Computed values

WTi4C5 (#12) by DFT (r2SCAN) -> modulus of rigidity (G) 218 GPa, modulus of elasticity in tension 523 GPa
Cu9YSi2 (#141) by DFT (r2SCAN) -> modulus of rigidity (G) 49 GPa, modulus of elasticity in tension 133 GPa
Co3Cu3Te2O12 (#199) by r2SCAN+U -> modulus of rigidity (G) 60 GPa, modulus of elasticity in tension 160 GPa
Tm2SrS4 (#62) by DFT (r2SCAN) -> modulus of rigidity (G) 38 GPa, modulus of elasticity in tension 96 GPa
MnRhSi (Pnma) by DFT (r2SCAN) -> modulus of rigidity (G) 77 GPa, modulus of elasticity in tension 198 GPa
RuPb7Rb24F48 (#2) by DFT (r2SCAN) -> modulus of rigidity (G) 11 GPa, modulus of elasticity in tension 28 GPa
ZrTi2O (Cmmm) by r2SCAN+rVV10 -> modulus of rigidity (G) 100 GPa, modulus of elasticity in tension 247 GPa
Ti2Hf3Ge3 (#193) by DFT (r2SCAN) -> modulus of rigidity (G) 90 GPa, modulus of elasticity in tension 224 GPa
Bi2AuPd8 (#12) by r2SCAN+rVV10 -> modulus of rigidity (G) 30 GPa, modulus of elasticity in tension 85 GPa
Mg3Pd3Zn2 (Immm) by DFT (r2SCAN) -> modulus of rigidity (G) 44 GPa, modulus of elasticity in tension 115 GPa
PdBa2H4 (#62) by r2SCAN+rVV10 -> modulus of rigidity (G) 25 GPa, modulus of elasticity in tension 62 GPa
InKTe2 (#140), no spin by r2SCAN+rVV10 -> modulus of rigidity (G) 14 GPa, modulus of elasticity in tension 34.5 GPa
Sc5O7 (C2/m) by r2SCAN+rVV10 -> modulus of rigidity (G) 98 GPa, modulus of elasticity in tension 251 GPa
RuNi2Ta (#63) by DFT (r2SCAN) -> modulus of rigidity (G) 100 GPa, modulus of elasticity in tension 266 GPa
V7NbSr32N32 (#1) by DFT (r2SCAN) -> modulus of rigidity (G) 34 GPa, modulus of elasticity in tension 87 GPa
Ga4Pd4La3 (#71) by DFT (r2SCAN) -> modulus of rigidity (G) 21 GPa, modulus of elasticity in tension 59 GPa